r2SCAN run on Mo3N2 (C2/m) finished: bulk modulus B = 337 GPa
r2SCAN run on Rb₃Ag₃P₂ (R-3m) finished: bulk modulus B = 26 GPa
PBEsol run on LiCa₃Ga₃ (C2/m) finished: bulk modulus B = 36 GPa
r2SCAN+U run on Na2CuFeO4 (P2/m) finished: bulk modulus B = 96 GPa
r2SCAN run on Sc2Mo3O12 (Pbcn) finished: bulk modulus B = 33 GPa
r2SCAN run on LaRh₃P (P4mm) finished: bulk modulus B = 161 GPa
r2SCAN run on Sr₃AsP (P2₁/c) finished: bulk modulus B = 36 GPa
r2SCAN run on TaMn₂Pd₉ (I4/mmm) finished: bulk modulus B = 173 GPa
r2SCAN run on ThRu₂P₂ (Pnma) finished: bulk modulus B = 198 GPa
r2SCAN run on SrI₄ (C2/m) finished: bulk modulus B = 8 GPa
r2SCAN run on Ta₃Zn₂N (P4₁32) finished: bulk modulus B = 224 GPa
r2SCAN run on DyAgIn₂ (I4/mmm) finished: bulk modulus B = 70 GPa
r2SCAN+rVV10 run on RePd₃ (C2/m) finished: bulk modulus B = 231 GPa
r2SCAN run on RbScS2 (P63/mmc) finished: bulk modulus B = 52 GPa
r2SCAN+rVV10 run on In₂TeS₂ (I4₁md) finished: bulk modulus B = 20 GPa
r2SCAN run on NbMnGe (P-62m) finished: bulk modulus B = 153 GPa